Computed values

Task: estimate the r²SCAN result for LiS$_2$Tl (Pna2$_1$, orthorhombic).
Answer: average net Bader charge per Li atom 0.89 e, average net Bader charge per Tl atom 0.96 e and average net Bader charge per S atom -0.93 e

Q: What does r2SCAN+rVV10 give for At$_4$Na$_3$Tl (Cmmm, orthorhombic)?
A: The hole eff. mass (a direction) is 0.59 mₑ, the m*$_h$,∥c is 1.4 mₑ and the m$_h$* along b is 6.8 mₑ.

Task: estimate the r²SCAN result for IInNiO$_6$ (P4$_2$nm, tetragonal).
Answer: electron density-of-states effective mass 0.32 mₑ, effective density of states at the conduction band edge at 300 K 4.5e+18 cm⁻³, CB1–CB2 separation within the CBM spin channel 1.46 eV, m$_h$ 19 mₑ, m*$_{DOS}$,h 14 mₑ and effective density of states for holes at T = 300 K 1.3e+21 cm⁻³

Q: What does r²SCAN give for Ti12Sb3Te (Pmmm)?
A: The N_3d(E$_F$) of Ti in states/(eV·Ti atom) is 0.89, the N_5s(E$_F$) of Sb in states/(eV·Sb atom) is 0.005, the N_5p(E$_F$) of Sb in states/(eV·Sb atom) is 0.062, the N_5s(E$_F$) of Te in states/(eV·Te atom) is 0.005 and the N_5p(E$_F$) of Te in states/(eV·Te atom) is 0.056.